First-principles data

compound  space group  system  functional  result  expt.
HfTi3O8  Cm, monoclinic  -  GFN1-xTB (tight binding)  volume 11.3 Å³/atom  -
CsY2CAs  P4mm, tetragonal  +0.5% biaxial strain parallel to (001)  GGA-PBE  strain normal to the (001) plane -0.302 %  -
LuCu6Al6  Immm, orthorhombic  -  GGA-PBE  longest distance from Cu to its first shell of neighbours 2.724 Å  -
Sn4S5Se3  Cm, monoclinic  Cm site ordering, fraction of unlike pairs = 54%  PBE+D3(BJ)  formation energy -0.46 eV/atom  -
NaCl-type InTe  -  -  PBE+D3  bulk modulus 45 GPa  bulk modulus 69.7 GPa (6-coordinate)
Sn2CGe  Pmm2, orthorhombic  -  r²SCAN  density of states within about 0.2 eV of the Fermi level 0.394 states/eV per atom; mean Fermi velocity 6.601 10⁵ m/s  -
Ag2MnSnS4  I-42m  +2% biaxial strain in the (001) plane  GGA-PBEsol  lattice constant a 5.674 Å; lattice constant c 11.31 Å; density 4.720 g/cm³; mean distance to the nearest neighbour 2.420 Å; shortest distance from Ag to its first shell of neighbours 2.495 Å; longest distance from Ag to its first shell of neighbours 2.495 Å  unstrained Ag2MnSnS4 (orthorhombic): density 4.55 g/cm³ (from X-ray cell)
Co3Cu2  C2/m, monoclinic  +0.8% biaxial strain parallel to (100)  AM05  magnetic moment 0.94 μB/atom  -